Simulation summary

r2SCAN gives Mn at the Σ5 (310)[001] symmetric tilt grain boundary in fcc Ir (one solute atom per 0.94 nm²) (remark: not checked against measurements) a free-surface segregation energy from a substitutional site in bulk Ir (negative if bound) (solute left where the cleavage finds it) of -0.23 eV.